First-principles data

crystal; symmetry; method; remark; K0 [GPa]; expt.
MgLaAgP2; P3m1; PET-OMAD-S (machine-learned potential); -; 75; -
Cd4HgSeTe4; Imm2; PET-OMAD-S (machine-learned potential); -; 41; -
B11 TiAu; -; GGA-PBEsol; -; 162; -
Ru5Pt; P-62m; PET-MAD-S 1.6 (machine-learned potential); -; 272; -
Nb4AuAlC2; P-6m2; GGA-PBEsol; -; 200; -
WCu5; R32; HSE06; -; 152; -
Y2Cu2Zn; Immm; PET-MAD-S 1.6 (machine-learned potential); -; 74; -
NiSn2; I4/mcm; GGA-PBEsol; -; 101; -
IrCu2Al; I4/mmm; GGA-PBEsol; -; 197; -
Ba2CN2O; R-3m; GGA-PBEsol; -; 63; -
Al2SbAs; P4/mmm; GGA-PBEsol; -; 75; -
TaNbRh4Al6; I4/mmm; GGA-PBEsol; -; 189; -
LaMg6Al2; P4/mmm; GGA-PBEsol; -; 46; -
ZrGe2O6; P-31m; PET-MAD-S 1.6 (machine-learned potential); -; 223; -
Ti5Rh3; P4/mmm; GGA-PBEsol; -; 181; -
Zn2Pb2AsP2Sb; C2; GGA-PBEsol; -; 55; -
LaPO4; I4_1/a; SevenNet-l3i5 (machine-learned potential); -; 132; LaPO4 (monazite, P21/c): bulk modulus = 99 GPa
GaAlAsSb; P3m1; PET-OMat-S (machine-learned potential); -; 54; -
Sr4Pt; P2/m; r²SCAN; -; 16; -
TaPtAl; F-43m; GGA-PBEsol; -; 190; -
Hf2Zr2C; P4/mmm; GGA-PBEsol; -; 142; -
Y2Ti3MnAl4C2; Fmmm; GGA-PBEsol; not the ground state; 113; -
LaZn; R-3m; GGA-PBEsol; -; 54; -
MgGa2Te3Se; P1; r²SCAN; -; 31; -